DFT results

[harmonic transition-state theory on rev-vdW-DF2] loss of one H atom from adsorbed CH3C(C)NH2 to the Co/Si-terminated CoSi2(110) surface, leaving CH2C(C)NH2* and H* (remark: this method missed its lab check on barriers; the barrier may be too low, as DFT didn't follow the whole path): log10 of the forward rate constant in s⁻¹ at 200 °C = 0.6, log10 of the forward rate constant in s⁻¹ at 300 °C = 2.5, log10 of the forward rate constant in s⁻¹ at 400 °C = 3.7, 300 °C reverse rate constant per site at unit coverages, log10(k/s⁻¹) = 7.3
[harmonic transition-state theory on RPBE//rev-vdW-DF2] reaction IrCl(CO)3* → Ir(CO)3* + Cl* on Si-terminated IrSi(011) (axes b < a < c) precovered with 7.6 Cl per nm², 1.57 nm² cell (remark: the barrier may be far too high, as the path may not begin at the reactant's lowest pose; the layer rearranges into a higher form than its reference, and a lower one may exist; may be too fast, as any rise to the separated fragments isn't counted): log10 of the reactive sticking coefficient at 300 °C, neglecting site blocking by the layer = -33.2
[DFT (LDA)] 6-layer WS2 film with stacking AbA BcB AbA CaC BcB CaC, lettered from the bottom, sites lettered from the bottom, anions in capitals (remark: not checked against measurements): site-averaged electrostatic potential difference φ_2 − φ_1 (layers indexed bottom to top) = -65.9 mV, site-averaged electrostatic potential difference φ_3 − φ_2 (layers indexed bottom to top) = 77.5 mV, site-averaged electrostatic potential difference φ_4 − φ_3 (layers indexed bottom to top) = 78.6 mV, site-averaged electrostatic potential difference φ_5 − φ_4 (layers indexed bottom to top) = 78.2 mV, site-averaged electrostatic potential difference φ_6 − φ_5 (layers indexed bottom to top) = -90.8 mV
[RPBE on r²SCAN geometries] Pd_i in amorphous W64B20N16, relaxed from the largest voids, mean over sites (remark: the same calculation in r2SCAN missed its lab check; a learned potential made the glass; other atoms move most in some hops; single hops understate the barrier to diffusion): energy barrier of the most facile single hop = 1.53 eV, E_sol at the TS of the minimum-barrier hop (vs. bulk Pd) = 2.29 eV
[r²SCAN+rVV10] a bilayer of GaSe-type GaInS2 (S-In-Ga-S from the bottom) on PtSe2 with its upper layer shifted 7/12 of the cell's long diagonal from AbC CbbC stacking, sites lettered from the bottom, anions in capitals, strained to a common lattice, AbC AccA is at 1/3 (remark: not checked against measurements): energy relative to AbC AccA stacking = 9.24 meV per unit cell, interlayer distance between facing atomic planes = 3.154 angstrom, potential step (top vacuum minus bottom vacuum) = 440.2 mV
[HSE06 ΔSCF on r²SCAN+rVV10 geometries] fluorinated monoclinic HfO2(-111) surface (18.3 F/nm²), surface Hf atom (bonded to 3 O and 4 F, and to N of the adsorbate; 1.8 Å below the adsorbate-free surface's top heavy atom) beside intact adsorbed NMe3, coverage 0.76 per nm² (remark: its lab check passed, but had no case like this; the surface is metastable, as it has a lower form; its calibration, in a metal, may not carry over; a bond of the surface opens; less sure for a transition metal in a compound): Hf 4f7/2 core-level binding energy (CLBE, from the surface's pre-adsorption vacuum level, aligned to one measured peak) = 25.01 eV
[r²SCAN on HSE06 geometries] wurtzite AlN, Re replacing Al, charge +3, spin 1/2, about Cs symmetry, nucleus: Al with 4 N at 1.86 to 2.01 Å, 3.23 Å from the atom with the most spin (remark: the isotropic part lacks core polarization): isotropic ²⁷Al HFCC = 19.4 MHz, ²⁷Al dipolar hyperfine coupling b (A_∥ = a_iso + 2b) = 3.22 MHz
[r²SCAN ΔSCF on r²SCAN+rVV10 geometries] bare (111)-oriented copper surface, surface Cu atom (bonded to 9 Cu, and to C of the adsorbate; level with the adsorbate-free surface's top heavy atom; one of 3 alike) beside the adsorbed product of the step Ni(CO)4 → Ni(CO)3* + CO*, coverage 1.14 per nm² (remark: its lab check passed, but had no case like this; the product may have lower forms): E_B(Cu 2p3/2) (E_F = 0, calibrated to one experimental line) = 933.02 eV, copper 2p3/2 core-electron binding energy shift (ΔCEBE) from the same level in the substrate = 0.21 eV, initial-state part of BE(Cu 2p3/2) − BE(substrate Cu 2p3/2) = 0.25 eV, Cu 2p3/2 XPS shift due to final-state effects, measured from the substrate's own peak = -0.04 eV
[DD-RSH-CAM] rhombohedral BaTiO3 [R3m, rhombohedral], Cd replacing Ti (remark: a further charge may be stable): highest stable charge q = 0.00 e, lowest stable defect charge state = -2 e
[HSE06 on r²SCAN geometries] amorphous InGaZnO_x (In/Ga/Zn molar ratio 3/1/2), O atom (bonded to 2 In and 2 Zn; 3.29 Å from the defect) at an O vacancy holding one H (charge -1; as H on metal; the missing O was bonded to 3 In and 1 Ga; nearest metals In at 2.0 Å, Ga at 2.1 Å, In at 2.2 Å, In at 2.2 Å and Zn at 3.3 Å) (remark: such values missed their lab check; a learned potential made the glass; it may ionize in a larger cell; metals trap two of the electrons, and in HSE06 such forms are almost never as stable as charge +1): C_Q(¹⁷O) = 2.49 MHz
[r²SCAN+rVV10] Si-doped wurtzite Al0.75Sc0.25N with Si on 6.25% of cation sites and charge-compensating vacancies on 2.08% of cation sites, (0001) film at -3% biaxial strain, one quasi-random Al32Sc12Si3N48 cell, uniform polarization reversal through the layered hexagonal structure (remark: not checked against measurements): activation barrier for ferroelectric switching = 492.9 meV per formula unit, energy of the polarization-reversed state with respect to the starting state, for a fixed dopant arrangement = -2.2 meV per formula unit, half the switched polarization along c = 132.7 μC/cm²
[hybrid DFT (HSE06)] cubic MgO [Fm-3m, cubic], B–Ga defect pair (B_Mg–Ga_Mg), charge +1, spin 1/2, about Cs symmetry, nucleus: O with 1 B at 1.53 Å and 5 Mg at 2.09 to 2.40 Å, 1.53 Å from the atom with the most spin, mean of 2 alike (remark: this charge is never the stable one): isotropic ¹⁷O hyperfine constant A_iso = -62.5 MHz, anisotropic ¹⁷O hyperfine coupling constant b (A∥ = a + 2b) = -6.14 MHz, ¹⁷O quadrupolar coupling constant C_Q = -4.27 MHz, asymmetry parameter of the electric-field-gradient (EFG) tensor = 0.07, site spin magnetisation (Voronoi-cell integration) = 0.044 electrons, s-orbital spin population in the atom's PAW sphere = 0.006 electrons